DFT results

| crystal | symmetry | case | experiment | functional | calculated direct band gap [eV] |
|---|---|---|---|---|---|
| monoclinic lutetium orthotantalate (LuTaO₄) | Pc, No. 7 | - | - | HSE06 hybrid DFT | 5.321 |
| chalcopyrite AgGaS2 | I-42d | (110) surface, 8.2 Å film | bulk AgGaS2 (I-42d): band gap 2.7 eV | SCAN | 2.168 |